Calculated properties

According to PBE+D3(BJ), trigonal S (P3_221) (-1.5% uniaxial strain parallel to [1-100]) has a unit cell dimension c of 4.429 Å, a density ρ of 2.290 g/cc, a mean nearest-neighbour (NN) spacing of 2.085 Å, a shortest S–neighbor distance in the first coordination shell of 2.084 Å, a d_max from S to its first coordination shell of 2.086 Å and an average strain perpendicular to the loading direction of 0.428 %. As measured, unstrained S (phase not stated) has a density of 2 g/cm³ (293 K, lower of two allotrope values).
At the DFT (PBE) level, rhombohedral Na2TiWO6 (sodium titanium tungsten oxide) (R3) (-0.5% uniaxial strain parallel to [11-20]) shows a unit cell dimension c of 13.57 Å, a density ρ of 5.336 g/cc, a mean nearest-neighbour (NN) spacing of 1.969 Å, a shortest O–neighbor distance in the first coordination shell of 1.844 Å, a d_max from O to its first coordination shell of 2.060 Å and an average strain perpendicular to the loading direction of 0.168 %.
According to r2SCAN+D3(BJ), trigonal Se (P3221) (-1% biaxial strain in the (0001) plane) has a unit cell dimension c of 5.044 Å, a density ρ of 4.931 g/cc, a mean nearest-neighbour (NN) spacing of 2.387 Å, a shortest Se–neighbor distance in the first coordination shell of 2.387 Å, a d_max from Se to its first coordination shell of 2.387 Å and a strain perpendicular to the (0001) plane of 0.458 %. Experiment gives unstrained Se (A8, P3121) a = 4.35, c = 4.96 Å. Experiment gives unstrained Se (metallic, P3121) a density of 4.79 g/cm³ (298 K).
At the DFT (r2SCAN) level, tetragonal LaYCu2Sb4 (lanthanum yttrium copper antimonide) (P4mm) (+2.4% uniaxial strain parallel to [100]) shows a unit cell dimension c of 10.17 Å, a density ρ of 7.232 g/cc, a mean nearest-neighbour (NN) spacing of 2.906 Å, a shortest Y–neighbor distance in the first coordination shell of 3.223 Å, a d_max from Y to its first coordination shell of 3.308 Å and an average strain perpendicular to the loading direction of -0.841 %.
According to DFT (r2SCAN), TaNbRu6 (P4/mmm) (+1.5% uniaxial strain along [100]) has a unit cell dimension c of 7.685 Å, a density ρ of 12.49 g/cc, a mean nearest-neighbour (NN) spacing of 2.724 Å, a shortest Ru–neighbor distance in the first coordination shell of 2.723 Å, a d_max from Ru to its first coordination shell of 2.759 Å and an average strain perpendicular to the loading direction of -0.515 %.
According to DFT (PBE), Cu2Sc3GaO8 (R-3m) (-1.5% biaxial strain in the (11-20) plane) has a unit cell dimension c of 14.55 Å, a density ρ of 4.680 g/cc, a mean nearest-neighbour (NN) spacing of 2.028 Å, a shortest Cu–neighbor distance in the first coordination shell of 1.962 Å, a d_max from Cu to its first coordination shell of 2.055 Å and a strain perpendicular to the (11-20) plane of 1.627 %.
According to DFT (PBEsol), TaNb2N3 (P-6m2) (-1% uniaxial strain along [11-20]) has a unit cell dimension c of 8.598 Å, a density ρ of 10.68 g/cc, a mean nearest-neighbour (NN) spacing of 2.207 Å, a shortest Ta–neighbor distance in the first coordination shell of 2.206 Å, a d_max from Ta to its first coordination shell of 2.216 Å and an average strain perpendicular to the loading direction of 0.221 %.
At the DFT (PBEsol) level, Pb7S4Se3 (R-3m) (-3% uniaxial strain along [11-20]) shows a unit cell dimension c of 73.44 Å, a density ρ of 8.139 g/cc, a mean nearest-neighbour (NN) spacing of 2.962 Å, a shortest S–neighbor distance in the first coordination shell of 2.936 Å, a d_max from S to its first coordination shell of 2.966 Å and an average strain perpendicular to the loading direction of 0.981 %.